At the PBE level, RbNa2BO3 in Pmmn shows an E_f of -1.9 eV/atom.

At the r2SCAN level, BeLi₄N₂ in Cm, No. 8 shows an E_f of -0.6 eV/atom.

At the r2SCAN level, CdBiO₂Br in C2/m, No. 12 shows an E_f of -1.2 eV/atom.

According to r²SCAN+U, Cs2LiFeO4 in I-4 has an E_f of -1.5 eV/atom.

According to r2SCAN, BaCsBr₃ in Cmcm, No. 63 has an E_f of -2.3 eV/atom.

At the r2SCAN level, CuMo2Cl7 in P-1 shows an E_f of -1.1 eV/atom.

According to r2SCAN, VCe₂BaN₅ in Immm, No. 71 has an E_f of -1.3 eV/atom.

At the PBE level, RhLi₂F₇ in Cccm, No. 66 shows an E_f of -2.0 eV/atom.

At the r²SCAN+U level, TiCr₂ZnO₆ in R3, No. 146 shows an E_f of -2.5 eV/atom.

According to PBE, Sn₄Au₅Mg₄ in P4̄3m, No. 215 has an E_f of -0.4 eV/atom.

At the r2SCAN level, In3NbTe4 in I-43m shows an E_f of -0.3 eV/atom.

At the r2SCAN level, BaLaCoO4 in P4/nmm shows an E_f of -2.6 eV/atom.